First-principles data

A tin substitutional on silicon (site 3 of 3) in delta-SrSiO3 (1/6 substitution) was studied in HSE06 hybrid DFT, where its a-axis length equals 7.013 angstrom, its lattice parameter b equals 7.049 angstrom, its unit-cell edge length c equals 10.03 angstrom, its average bond length at the dopant site (4 nearest neighbors) equals 1.936 angstrom and its relative change in volume per atom equals 3.335 %. Neutral germanium on the titanium site (14-fold site) in IrTi6Ge2 [No. 189] (27-site supercell, all Δμ = 0 relative to the elemental phases) was studied in DFT (PBEsol), where its E_form equals 0.3 eV. Within DFT (PBEsol), Ga6P5As [No. 5] is found to have a transverse wave speed c_T in a polycrystalline solid of 3.427 km/s and a Debye temperature Θ_D from the average sound velocity of 413.4 K. Within DFT (PBEsol), the (110) surface of ScAu [Pm-3m] (14.2 Å film) is found to have an E_vac − E_F of 3.7 eV.